Calculated properties

Within HSE, a (010)-oriented surface of AgBaSbSe3 in P21/m, #11 (4.2 Å slab) is found to have a valence band maximum below the vacuum level of 5.0 eV.

The (110) surface of RaSrCdSb2 in Cmc21 (9.4 Å film) was studied in GGA-PBEsol, where its valence band maximum below the vacuum level equals 3.0 eV.

A (010)-oriented surface of BiScS2 in C2/c, #15 (3.6 Å slab) was studied in r2SCAN+SOC, where its valence band maximum below the vacuum level equals 5.5 eV.

The (001) surface of ScAlN2 in P4/nmm (8.4 Å film) was studied in r2SCAN+rVV10, where its valence band maximum below the vacuum level equals 3.2 eV.